{"formula": "hydroxylated (0001) surface of wurtzite ZnO with 5.6 bridging OH groups per nm²", "case": "reaction MoF6 → MoF5* + F*, slab cell with a surface area of 1.08 nm²", "xc": "r²SCAN+rVV10", "remark": "other bonds change too; the polar slab has an unscreened field", "qB(reacting Zn, TS) from Bader charge analysis [e]": 1.37, "qB(reacting O, TS) from Bader charge analysis [e]": -0.90, "qB(reacting Mo, TS) from Bader charge analysis [e]": 3.08, "qB(reacting F, TS) from Bader charge analysis [e]": -0.78}
{"formula": "amorphous MoO3 with 4.1 × 10¹⁴ OH/cm² (model of Mo native oxide)", "case": "reaction [C4H9O3P]H* + Hf(NMe2)4 → [C4H9O3P]Hf(NMe2)3* + HNMe2 (Hf(NMe2)4 = tetrakis(dimethylamido)hafnium) at a full inhibitor layer of butylphosphonic acid (bound by BuPO3H2 + OH* → PC4H10O3* + H2O; 3.4 per nm²), in-plane cell area 1.46 nm², pressure of the gas 10 Pa", "xc": "transition-state theory on optB88-vdW//r²SCAN+rVV10", "remark": "not checked against measurements; a chelated product may be lower; an upper limit; its electronic state is in doubt; may be too low, as electrons probably enter the slab's coarsely sampled conduction band; one patch of a glass that a learned potential made; with estimated vibrations", "EA (Arrhenius) for volatile product desorption at 250 °C [eV]": 0.80, "common logarithm of k_des in s⁻¹ for the volatile product at 250 °C": 7.2}
{"formula": "amorphous Si3N4 with 4.3 NH2 and 4.3 NH per nm², carrying the product of CoCp(CO)2 → Co(C5H5)(CO)* + CO", "case": "reaction Co(C5H5)(CO)* + H2 → Co(C5H5)(CO)(H2) (which leaves the surface, with the co-reactant's H-H bond parted), slab cell with a surface area of 1.16 nm²", "xc": "optB88-vdW//r²SCAN+rVV10", "remark": "not checked against measurements; a structure isn't fully relaxed; its edge-sharing tetrahedra may be unusually reactive; one patch of a glass that a learned potential made; the precursor's own reaction is doubtful; the slab has a lower form", "ΔEr for forming the adsorbed products from the non-interacting reactants [eV]": -0.09, "overall reaction energy, separated reactants to separated products [eV]": 0.54, "by-product desorption energy [eV]": 0.63}
{"formula": "clean Cu(111) surface", "case": "reaction HfCp(OMe)3 → Hf(C5H5)(OMe)2* + OMe* (HfCp(OMe)3 = (cyclopentadienyl)trimethoxohafnium) at a full inhibitor layer of aniline (bound by aniline → C6H6N* + ½ H2; 5.4 per nm²), slab cell with a surface area of 1.48 nm²", "xc": "optB88-vdW//r²SCAN+rVV10", "remark": "not checked against measurements; a structure isn't fully relaxed; a surface atom is drawn up, over an unknown barrier; from a constrained structure, not a true saddle", "saddle-point energy relative to the isolated reactants [eV]": 2.33, "activation barrier relative to the adsorbed state [eV]": 3.02, "change in transition-state energy on inhibition, inhibited minus uninhibited, most favourable site on each surface [eV]": 2.69}
{"formula": "silicon (100)-(2×1) surface in which every dimer carries one NH2 group and one hydrogen atom (NH2 always on the same side of the row)", "case": "reaction Si-H* + RuCp2 → Si-Ru(C5H5)* + CpH (RuCp2 = bis(cyclopentadienyl)ruthenium), in-plane cell area 1.18 nm², pressure of the gas 10 Pa", "xc": "transition-state theory on HSE06-D3(BJ)//r²SCAN+rVV10", "remark": "r2SCAN+rVV10 missed its lab check on sticking probabilities", "log10[k(250 °C)/s⁻¹] for the adsorbed precursor state reacting": -8.9}
{"formula": "bare Ru(0001)", "case": "reaction Ru(tmm)(CO)3 → Ru(tmm)(CO)2* + CO* (Ru(tmm)(CO)3 = tricarbonyl(trimethylenemethane)ruthenium) at a full inhibitor layer of (3-aminopropyl)triethoxysilane (bound by APTES → SiC9H22NO3* + ½ H2; 1.3 per nm²), less one molecule per cell,, 1.57 nm² cell, gas at 10 Pa", "xc": "transition-state theory on rev-vdW-DF2//r²SCAN+rVV10", "remark": "not checked against measurements; from a constrained structure, not a true saddle; with estimated vibrations", "log10 of the net turnover frequency in s⁻¹ at 150 °C, neglecting competing reactions": 4.2, "log10 of the net turnover frequency in s⁻¹ at 250 °C, neglecting competing reactions": 4.2, "log10 of the net turnover frequency in s⁻¹ at 350 °C, neglecting competing reactions": 4.1}
{"formula": "amorphous Al2O3 with 7.2 OH per nm²", "case": "(cyclopentadienyl)indium adsorbed on a full inhibitor layer of (dimethylamino)trimethylsilane (bound by SiMe3(NMe2) + H* → SiC3H9* + C2H7N; 2.7 per nm²), 1.11 nm² cell", "xc": "r²SCAN+rVV10", "remark": "one patch of a glass that a learned potential made; the slab has a lower form", "d_min(C_molecule–H_surface) [Å]": 2.22, "vertical distance of the precursor's In above the undisturbed layer's highest heavy atom [Å]": 0.3, "Bader charge of the adsorbate [e]": 0.06}
{"formula": "hydroxylated hexagonal La2O3(0001), with 10.0 OH per nm²", "case": "reaction MoO2Cl2 → MoO2Cl* + Cl* at a full inhibitor layer of butanethiol (bound by BuSH + OH* → C4H9S* + H2O; 5.8 per nm²), 1.20 nm² cell, gas at 10 Pa", "xc": "transition-state theory on r²SCAN+rVV10", "remark": "not checked against measurements; from a constrained structure, not a true saddle; the slab has a lower form; the surface has many forms, and lower ones may exist; with estimated vibrations", "log₁₀ of the Arrhenius prefactor for the surface reaction starting from the adsorbed state, in s⁻¹, at 400 °C": 12.4, "log10[k(400 °C)/s⁻¹] for the adsorbed precursor state reacting": 1.4}
{"formula": "methylated amorphous SiO2 (a model of SiOCH), with 2.8 Si-CH3 and 1.4 OH per nm²", "case": "reaction [C2H3O2]* + Ru(acac)2(CO)2 → [C2H3O2]Ru(acac)2(CO)* + CO (Ru(acac)2(CO)2 = bis(acetylacetonato)dicarbonylruthenium) at a full inhibitor layer of acetic acid (bound by AcOH + OH* → C2H3O2* + H2O; 0.7 per nm²), 1.45 nm² cell, gas at 10 Pa", "xc": "transition-state theory on ωB97M-V//r²SCAN+rVV10", "remark": "not checked against measurements; crowded by its periodic images; one patch of a glass that a learned potential made; the slab may have a lower form; with estimated vibrations", "log10[k(250 °C)/s⁻¹] for the adsorbed precursor state reacting": -11.9}
{"formula": "bare amorphous HfO2", "case": "reaction Hf(NMe2)4 → Hf(NMe2)3* + NMe2* (Hf(NMe2)4 = tetrakis(dimethylamido)hafnium) at a full inhibitor layer of butanethiol (bound by BuSH → C4H9S* + H*; 0.8 per nm²), 1.19 nm² cell, gas at 10 Pa", "xc": "transition-state theory on r²SCAN+rVV10", "remark": "not checked against measurements; an unconfirmed saddle; one patch of a glass that a learned potential made; with estimated vibrations", "Arrhenius parameter Ea for the rate constant from the adsorbed state at 250 °C [eV]": 1.36, "log₁₀ of the Arrhenius prefactor for the surface reaction starting from the adsorbed state, in s⁻¹, at 250 °C": 13.1, "log10[k(250 °C)/s⁻¹] for the adsorbed precursor state reacting": 0.0, "log10(k_rev/s⁻¹) at 250 °C": 8.6, "log10 of the forward rate per site in s⁻¹ at 250 °C, ignoring the reverse reaction": 0.0}
{"formula": "wurtzite CoO(0001) with 5.7 bridging OH per nm² (a model of cobalt's native oxide)", "case": "reaction Ru(cymene)(chd) → C16H21Ru* + H* (by C-H scission, and then H2O leaves to the gas, taking the surface's OH with it; Ru(cymene)(chd) = (1,3-cyclohexadiene)(p-cymene)ruthenium), 1.40 nm² cell", "xc": "optB88-vdW//r²SCAN+rVV10", "remark": "not checked against measurements; this method nearly closes the oxide's gap", "ΔEr for forming the adsorbed products from the non-interacting reactants [eV]": -0.66, "overall reaction energy, separated reactants to separated products [eV]": 0.31, "by-product desorption energy [eV]": 0.96}
{"formula": "clean (100)-oriented TiN surface", "case": "reaction [C2H5S]* + Ru(EtCp)2 → EtCp* + [C2H5S]Ru(EtCp) (Ru(EtCp)2 = bis(ethylcyclopentadienyl)ruthenium) at a full inhibitor layer of diethyl sulfide (bound by Et2S → C2H5S* + C2H5*; 2.2 per nm²), in-plane cell area 1.78 nm², pressure of the gas 10 Pa", "xc": "transition-state theory on r²SCAN+rVV10", "remark": "not checked against measurements; an unconfirmed saddle; with estimated vibrations", "Arrhenius parameter Ea for the rate constant from the adsorbed state at 250 °C [eV]": 1.46, "log₁₀ of the Arrhenius prefactor for the surface reaction starting from the adsorbed state, in s⁻¹, at 250 °C": 13.5, "log10[k(250 °C)/s⁻¹] for the adsorbed precursor state reacting": -0.6, "log10(k_rev/s⁻¹) at 250 °C": 12.4, "log10 of the forward rate per site in s⁻¹ at 250 °C, ignoring the reverse reaction": -7.8}